Calculated properties

Formula	Case	Functional	Remark	Interatomic distance between bonded W and H atoms [angstrom]	Smallest bonded W–W distance [angstrom]	W-W bond length (max) [angstrom]
clean (110) surface of tungsten	surface W atom (bonded to H and 10 W; level with the adsorbate-free surface's top heavy atom; one of 2 alike) beside intact adsorbed Ti(NMe2)4, areal coverage of 0.88 per square nanometer	r2SCAN+rVV10	at best metastable, as a reacted form is lower	2.21	2.67	3.21